At the PET-OMAD-S (machine-learned potential) level, LaAu2AgAl2 [P-3m1] shows a formation enthalpy of -0.6 eV atom⁻¹. At the PET-OMat-S (machine-learned potential) level, Au3TaSe2S2 [Cmm2] shows a formation enthalpy of -0.4 eV atom⁻¹. According to HSE, Al2BPAs2 [P3m1] (remark: doubtful: it includes the strain energy of another functional's geometry) has a formation enthalpy of -0.2 eV atom⁻¹. At the LDA level, TaWSi4 [P4/mmm] (remark: doubtful: it includes the strain energy of another functional's geometry) shows a formation enthalpy of -0.5 eV atom⁻¹. According to TM, ScHfTi2Sb2 [I4mm] (remark: doubtful: it includes the strain energy of another functional's geometry) has a formation enthalpy of -0.7 eV atom⁻¹. At the PBEsol+D3(BJ) level, AgSnBi [R-3m] (remark: doubtful: it includes the strain energy of another functional's geometry) shows a formation enthalpy of 0.1 eV atom⁻¹. At the LDA level, La2FeCoCGe2 [Cm] (remark: doubtful: it includes the strain energy of another functional's geometry) shows a formation enthalpy of -0.6 eV atom⁻¹. According to optB88-vdW, In2AlGa3As4Sb2 [P1] (remark: doubtful: it includes the strain energy of another functional's geometry) has a formation enthalpy of -0.2 eV atom⁻¹.